Within r2SCAN+SOC, ZrYGe (P4/nmm, tetragonal) (remark: doubtful: it includes the strain energy of another functional's geometry) is found to have a heat of formation of -0.8 eV/atom.